Computed values

formula & space group & functional & result \\
\hline
Rb2AuO2 & #139 & r²SCAN+rVV10 shifted to the HSE06 gap & direct-transition absorption onset at α = 10 × 10⁴ cm⁻¹ 2.09 eV; α at 589 nm (direct transitions only) 11 per μm \\
ZrAu2Zn8 & #71 & DFT-r2SCAN & abs(C_Q) for Au 162 MHz; max. NQR freq. (Au) 82.1 MHz \\